According to r²SCAN+rVV10//rev-vdW-DF2, BH₃(ads) → BH₂(ads) + H(ads) on Mo(110) at a (CH₃)₃CN precoverage of 2.9 nm⁻² (slab cell with a surface area of 1.75 nm²) (remark: the same calculation in rev-vdW-DF2 missed its lab check on clean surfaces' barriers; the barrier may be too high, as the path starts above the reactants' lowest state; any barrier to entering the layer is left out) has a transition-state energy referenced to the vapour-phase reactant of -2.66 eV.